With r2SCAN on PBEsol geometries, we obtain for randomly distributed substitutional Rh on Cu sites in Cu (Fm3̄m) (2.9 per 100 lattice sites) a density of states at the Fermi level of 0.29 states/(eV atom).

Calculations on randomly distributed substitutional Nb on W sites in W (Im3̄m) (25.0 per 100 lattice sites) with GGA-PBEsol yield a density of states at the Fermi level of 0.42 states/(eV atom).

With r2SCAN on PBEsol geometries, we obtain for randomly distributed substitutional Ru on Ta sites in Ta₂N (P3̄m1) (12.1 per 100 lattice sites, or 18% of the Ta sites) a density of states at the Fermi level of 0.41 states/(eV atom).

Calculations on a freestanding (101̄0) thin film (t = 0.8 nm) of Pd₂Al₃ (P3̄m1) (7 atomic layers, both faces Al-terminated) with PBEsol + non-self-consistent spin-orbit coupling on rescaled r2SCAN geometries yield a density of states at the Fermi level of 0.245 states/(eV atom).

Calculations on randomly placed Ar atoms on Si sites in TiSi2 (Fddd) (6.2 per 100 lattice sites, or 9% of the Si sites) with LDA on PBEsol geometries (remark: many defects may have changed form on relaxing) yield a density of states at the Fermi level of 0.45 states/(eV atom).

With r2SCAN on PBEsol geometries, we obtain for randomly distributed substitutional Nb on Al sites in RuAl (Pm3̄m) (11.8 per 100 lattice sites, or 24% of the Al sites) a density of states at the Fermi level of 0.51 states/(eV atom).

Calculations on chemical (antisite) disorder in CoSi₂ (Fm3̄m) (long-range order parameter 0.74, where 1 is ordered and 0 random, begun with parallel moments) with GGA-PBEsol (remark: not fully relaxed) yield a density of states at the Fermi level of 0.42 states/(eV atom) and an energy above the perfect crystal of 0.199 eV/atom.

With LDA on PBEsol geometries, we obtain for randomly distributed substitutional La on Si sites in LaSi₂ (I4₁/amd) (6.2 per 100 lattice sites, or 9% of the Si sites) (remark: from only two cells; the lattice partly rebuilt itself on relaxing; a cell changed shape, which a film might not allow) a density of states at the Fermi level of 0.55 states/(eV atom).

Calculations on a freestanding (0001) thin film (t = 2.2 nm) of NbSi₂ (P6₂22) (10 atomic layers) with PBEsol on rescaled r2SCAN geometries yield a density of states at the Fermi level of 0.552 states/(eV atom).

Calculations on a free-standing [110] NW (diameter 0.42 nm) of Mo (Im3̄m) (4 atoms per repeat) with PBEsol + non-self-consistent spin-orbit coupling on rescaled r2SCAN geometries yield a density of states at the Fermi level of 0.978 states/(eV atom).

Calculations on randomly placed Cu atoms on Ta sites in Ta (Im-3m) (3.0 per 100 lattice sites) with r2SCAN on PBEsol geometries yield a density of states at the Fermi level of 1.1 states/(eV atom).

Calculations on randomly distributed substitutional Ta on Al sites in Al (Fm3̄m) (2.9 per 100 lattice sites) with LDA on PBEsol geometries yield a density of states at the Fermi level of 0.41 states/(eV atom).

With GGA-PBEsol, we obtain for amorphous solid Ni₇₂Al₁₈C₁₀ (melt-quenched, begun with parallel moments) (remark: some light atoms bonded to each other; a learned potential made the glass) a density of states at the Fermi level of 0.71 states/(eV atom).

With r2SCAN on PBEsol geometries, we obtain for randomly distributed substitutional Ti on Sc sites in Al₃Sc (Pm3̄m) (5.8 per 100 lattice sites, or 23% of the Sc sites) a density of states at the Fermi level of 0.30 states/(eV atom).

Calculations on a freestanding (0001) thin film (t = 1.19 nm) of Co (P6₃/mmc) (6 atomic layers, with 9.6 H atoms/nm² adsorbed in an ordered layer on the top face) with r2SCAN on rescaled PBEsol geometries yield a density of states at the Fermi level (per atom of the conductor) of 0.601 states/(eV atom).

Calculations on a free-standing [21̄1̄0] NW (diameter 0.96 nm) of Pd₂Si (P6̄2m) (33 atoms per repeat, as Pd22Si11) with PBEsol + non-self-consistent spin-orbit coupling on rescaled r2SCAN geometries (remark: partly reconstructed from the ideal cut) yield a density of states at the Fermi level of 0.801 states/(eV atom).